Q: What does r2SCAN give for NbSbP₂O₁₀ (P4mm) (+1.6% biaxial strain in the (001) plane, other dimensions held)?
A: The energy relative to the unstrained cell is 7.892 meV/atom and the mean in-plane stress, positive in tension is 6.567 GPa.

Task: estimate the r2SCAN result for Cs2CaS2 (Ibam) (on the lattice of Cs2CaSe2).
Answer: theoretical band gap 2.76 eV

Q: What does PET-OMat-S (machine-learned potential) give for B12SiC (R3m)?
A: The elastic Debye temperature is 1202 K.

Task: estimate the PBEsol+SOC result for Cr₂PtAu₅ (I4/mmm).
Answer: density of states within about 0.2 eV of the Fermi level 0.560 states/eV per atom, largest spin moment on one atom 3.595 μB and largest orbital moment on one atom, in size 0.025 μB